DFT results

BeZn3S4 [P-43m] was studied in rSCAN (remark: doubtful: it includes the strain energy of another functional's geometry), where its energy of mixing from ZnS and BeS in the F-43m structure equals 20.89 meV/atom.